Simulation summary

rhombohedral BiSbTe₃ in R-3m, no. 166, freestanding sheet, 2L
functional: PBE+D3(BJ)
mean distance to the nearest neighbour: 3.056 Å
height between the outermost atoms: 17.53 Å
mean spacing of the layers: 9.986 Å

monoclinic YScTaNbO₈ in P2, no. 3
functional: DFT-PBEsol
energy of formation: -3.27 eV/atom

orthorhombic TiTaSiGe in Pmn2₁, no. 31, (100) surface, film thickness 7.0 Å
functional: DFT-PBE
density of states within about 0.2 eV of the Fermi level: 0.787 states/eV per atom

rhombohedral GaAlSb₂ in R3m, no. 160, neutral V_Ga center, 28 atoms per supercell, pure elements as reference
functional: DFT-PBE
remark: doubtful
defect formation energy: 2.36 eV